Compound, Space group, Case, Method, Remark, Result
HfSSe, P3m1, P3m1 order with 50% unlike pairs, HSEsol, -, calculated VBM–CBM gap 1.17 eV
In₂PSb, R3m, +1.2% uniaxial strain along [1-100], PBE, -, unit-cell edge length a 4.485 Å; c lattice constant 21.86 Å; ρ 5.043 g/cc; avg. NN distance rNN 2.661 Å; minimum first-shell distance around Sb 2.799 Å; largest Sb–ligand distance in the first coordination shell 2.866 Å
double perovskite TiLa₂MgO₆, -, at 3 GPa, LAK, -, calculated VBM–CBM gap 3.85 eV
NbFeLiO₄, Imma, -1.2% uniaxial strain along [100], LDA, -, largest Li–ligand distance in the first coordination shell 1.978 Å; average lateral strain 0.351 %
GaSbTe₃, R3m, on the lattice of InSbTe3, PBE+D3(BJ), doubtful, basal-plane Drude plasma energy ħω_p 2.033 eV
KRuHf2O6, C2/m, -, r²SCAN, -, largest local spin magnetic moment μ_spin 0.636 μB
Mo₂WTaN₄, P3m1, -0.5% uniaxial strain along [0001], vdW-DF-C09, -, density of states N(E) averaged over approximately EF ± 0.4 eV 0.405 states/eV per atom
SnSiO₄, C222₁, -, HSE06@PBE, -, calculated VBM–CBM gap 4.76 eV
NbTaP₂, Pc, Pc order with 75% unlike pairs, PBEsol, -, average volume per atom 15.5 Å³ per atom
LaLiBr₄, R-3m, -, LDA, -, calculated min. direct gap 1.787 eV
ZnCa₃O₄, R-3m, -, rigid-ion Morse (force field), -, GH 53.60 GPa; polycrystalline Young's modulus (Hill) 141.1 GPa; energy per atom referenced to the Imm2 structure -164.8 meV per atom; ν (Hill average) 0.316; longitudinal sound velocity vl (polycrystalline) 6.917 km s⁻¹; transverse wave speed cT in a polycrystalline solid 3.589 km s⁻¹
KLi2BN2, I4/mmm, -, PET-MAD-S 1.6 (machine-learned potential), -, lowest ω_opt(Γ) (< 0 if imaginary) 123.2 cm^-1